Computed values

1. PhSH adsorbed on bare Cu2O(111), coverage 0.81 per nm², intact: r2SCAN+rVV10 E_def,surf 0.38 eV, E_def(adsorbate) 0.02 eV, adsorbate-slab interaction energy, excluding deformation energies -2.20 eV, dispersion component of the adsorption energy from the nonlocal correlation functional -0.51 eV
2. cobalt at the coincidence-lattice interface between the (111) face of Cu and the (0001) face of Ti, one solute atom per 0.66 nm², matched at 4:3 surface cells, rotated by 30°, Ti strained by -0.6% and -0.6%: PBEsol (remark: the same calculation in r2SCAN missed its lab check; an idealized interface, with no sites tried inside the Ti; the conductor would break within itself first) ΔW_sep per solute atom (Rice-Wang), solute on the Ti fracture surface, negative for embrittlement 0.03 eV